{"compound": "interstitial C in a stack of orthorhombic Hf0.5Zr0.5O2 between TiN(111) electrodes with 5.6 more O per nm²", "system": "interface 1, 1.4 Å from the electrode's surface plane, 6.3×10¹³ /cm²", "method": "HSE06 hybrid DFT", "remark": "one site in one model; the defect moves or rebonds away from this site; run without spin; not checked against measurements", "formation energy at the electrode's Fermi level (against graphite) [eV]": -1.10}
{"compound": "La on Mo's site in a stack of amorphous Al2O3 between Mo(110) electrodes", "system": "distance to the outermost electrode plane 0.8 Å, interface 1, neighbours: 3 Al, 10 Mo, sheet density 8.9×10¹³ cm⁻²", "method": "GGA-PBEsol", "remark": "one site in one model; includes a wider rearrangement of the stack; not checked against measurements", "formation energy at the electrode's Fermi level (against double hcp La and bcc Mo) [eV]": 0.05}